First-principles data

Task: estimate the HSE06+D3 result for ScSb3Se4TeS [Pm] (at 4.5 GPa).
Answer: maximum distance from Sc to its first-shell neighbors 2.729 Å and volume change -11.27 %

Task: estimate the r2SCAN result for Hf2Ir3Ru3Sc3Zr [Imm2, #44] (biaxial ε_∥ = -0.75%, (010) plane).
Answer: maximum distance from Sc to its first-shell neighbors 2.812 Å and strain component in the direction normal to (010) 0.639 %

Task: estimate the r2SCAN result for Sc3S [Cmcm].
Answer: maximum distance from Sc to its first-shell neighbors 2.798 Å

Q: What does HSE06+D3 give for SbScSe3 [P21/m, #11] (biaxial ε_∥ = +0.8%, (001) plane)?
A: The maximum distance from Sc to its first-shell neighbors is 2.824 Å and the strain component in the direction normal to (001) is -0.671 %.

Q: What does r2SCAN give for Ba3Bi4Sc2 [C2/m, #12] (biaxial ε_∥ = +1.5%, (100) plane)?
A: The maximum distance from Sc to its first-shell neighbors is 3.027 Å and the strain component in the direction normal to (100) is -1.153 %.

Task: estimate the r2SCAN result for ScGe2 [Cmcm] (-2.4% biaxial strain in the (001) plane).
Answer: maximum distance from Sc to its first-shell neighbors 3.006 Å and strain component in the direction normal to (001) 1.371 %

Q: What does r2SCAN give for ScZr5 [Cm, #8] (under 1 GPa pressure)?
A: The maximum distance from Sc to its first-shell neighbors is 3.280 Å and the volume change is -1.113 %.

Task: estimate the r2SCAN result for C2ScTa [Pmmn, #59] (uniaxial strain ε = -2% along [100]).
Answer: maximum distance from Sc to its first-shell neighbors 2.340 Å and avg. transverse strain ε_T 0.397 %